First-principles data

r²SCAN predicts that Sn3SeS2 in P3, #143 has a volume of 28.6 Å³ per atom. r²SCAN gives lithium hexaboride (LiB6) in Cmmm, #65 a magnetic moment of 0.00 μB per atom. HSE predicts that the yttrium tin tantalum oxide YSn2TaO6 in Fm-3m, #225 has a theoretical band gap of 2.64 eV. r²SCAN+D4 predicts that SO3ClF in P2_1, #4 has a volume of 17.2 Å³ per atom. r²SCAN+rVV10 predicts that MgCl2·2H2O in C2/m, #12 has a density of 1.99 g/cm³, an energy above competing phases of -5 meV/atom and a cohesive energy of 3.68 eV/atom. an optimally tuned hybrid with spin-orbit coupling gives Cs4Br3Cl9 in Pm, #6 a theoretical band gap of 5.39 eV. HSE gives Be2SbN3 in Cmc2_1, #36 a magnetic moment of 0.00 μB per atom. r²SCAN gives the lithium magnesium aluminum silicide Li4Mg2AlSi in P3m1, #156 a formation energy of -0.15 eV per atom. HSE gives tetragonal BiOCl in P4/nmm a theoretical band gap of 3.57 eV. As measured, BiOCl (P4/nmm) has a band gap of 3.3 eV. HSE gives the barium tin nitride BaSnN2 in P6_3/mmc, #194 a theoretical band gap of 1.80 eV. r²SCANh predicts that the barium manganese zinc phosphide BaMnZnP2 in I-4m2, #119 has a largest atomic moment of 3.99 μB and a magnetisation of 0.00 T. r²SCAN+rVV10 predicts that the potassium copper sulfide KCuS in P6_3/mmc, #194 has a density of 3.54 g/cm³, an energy above competing phases of 14 meV/atom and a cohesive energy of 3.55 eV/atom.